1. CdGeAsP (No. 24), 300 K: DFT-r2SCAN frequency below which heat is carried (50%) 32 cm-1, frequency below which heat is carried (90%) 81 cm-1
2. silicon pyrophosphate (SiP2O7) (No. 14), 300 K: DFT-r2SCAN frequency below which heat is carried (50%) 112 cm-1, frequency below which heat is carried (90%) 291 cm-1
3. NaSm3GeS7 (P63), at 600 K: DFT-r2SCAN frequency below which heat is carried (50%) 38 cm-1, frequency below which heat is carried (90%) 90 cm-1
4. MoO(PO4) (Cc), at 300 K: r2SCAN+U frequency below which heat is carried (50%) 67 cm-1, frequency below which heat is carried (90%) 186 cm-1
5. palladium disulfide (PdS2) (No. 12), 300 K: r2SCAN+rVV10 frequency below which heat is carried (50%) 74 cm-1, frequency below which heat is carried (90%) 145 cm-1
6. TaIrSi (No. 216), 300 K: DFT-r2SCAN frequency below which heat is carried (50%) 73 cm-1, frequency below which heat is carried (90%) 142 cm-1
7. Sr6MgRu2O12 (No. 12), 600 K: DFT-r2SCAN frequency below which heat is carried (50%) 54 cm-1, frequency below which heat is carried (90%) 393 cm-1
8. Na2BaSi2O6 (No. 4), 300 K: DFT-r2SCAN frequency below which heat is carried (50%) 56 cm-1, frequency below which heat is carried (90%) 536 cm-1
9. Li4Be3(PO4)3Cl sodalite, 600 K: DFT-r2SCAN frequency below which heat is carried (50%) 65 cm-1, frequency below which heat is carried (90%) 171 cm-1
10. La2ReO5 (No. 87), 600 K: DFT-r2SCAN frequency below which heat is carried (50%) 48 cm-1, frequency below which heat is carried (90%) 156 cm-1
11. Na2Cu2TeO6 (No. 12), 300 K: DFT-r2SCAN frequency below which heat is carried (50%) 68 cm-1, frequency below which heat is carried (90%) 195 cm-1
12. Mn4SiO7 (No. 173), 300 K: r2SCAN+U frequency below which heat is carried (50%) 66 cm-1, frequency below which heat is carried (90%) 219 cm-1